Computed values

formula	symmetry	functional	result
CuMgCrTe3	P3m1	r²SCAN+rVV10	E_compound − E_competing phases 82 meV/atom
NaSrCd2GeBi	P21/m	r²SCAN+rVV10	E_compound − E_competing phases 47 meV/atom; DOS(EF) 0.01 per eV per atom
Pb₉CuPd₈CoZr₉	I4̄m2	r²SCAN	E_compound − E_competing phases 57 meV/atom; DOS(EF) 0.20 per eV per atom
ReUO₆	P2₁/m	r²SCAN+rVV10	E_compound − E_competing phases 38 meV/atom
TiAl₂Mn₅K₃O₁₆	P1	r²SCAN+rVV10	E_compound − E_competing phases 39 meV/atom